First-principles data

With PET-MAD-S 1.6 (machine-learned potential), we obtain for HfZr2TiN4 (P3m1) an atomic volume of 11.3 Å3/atom.
With DFT (PBEsol), we obtain for Mg2Zn2TeSe3 (Cm, No. 8) an atomic volume of 25.7 Å3/atom.
With DFT (PBEsol), we obtain for Si3Ge5 (Amm2, No. 38) an atomic volume of 23.1 Å3/atom.
With HISS, we obtain for Zr8Cu2FeNi (P422, No. 89) an atomic volume of 19.0 Å3/atom.